Computed values

- SrMg2In intermetallic in Cmcm, No. 63: r2SCAN bulk modulus K 33 GPa
- Ca2LaMn3O9 in Pnma: HSE06 calculated energy gap for one spin direction 4.10 eV